DFT results

formula	space group	functional	result
CaLa2Se4	I-42d	r2SCAN+rVV10	formation energy per atom -2.35 eV per atom
Ni6GaAs	P4/mmm	DFT (r2SCAN)	ħω_p (intraband, unscreened) 2.19 eV; smallest eigenvalue of the unscreened plasma frequency tensor 2.02 eV; lowest volume plasmon energy Ep 18.61 eV; plasmonic quality factor −ε1/ε2 at 633 nm 0.62; solar absorptivity of the opaque material 34 %; fraction of daylight transmitted by a 10-nm-thick film 20 %